First-principles data

H4La4S2SeTe (space group C2/m) (under biaxial strain of +2.4% in the (001) plane) was studied in DFT (r2SCAN), where its longest distance from La to its first shell of neighbours equals 2.435 Å and its strain normal to the (001) plane equals -1.178 %.
CoSn2 (space group I4/mcm) (uniaxial strain ∥ [110]: +3%) was studied in hybrid DFT (HSE06), where its density of states within about 0.2 eV of the Fermi level equals 0.315 states/eV per atom, its energy relative to the unstrained cell equals 9.090 meV/atom and its uniaxial stress, positive in tension equals 5.139 GPa.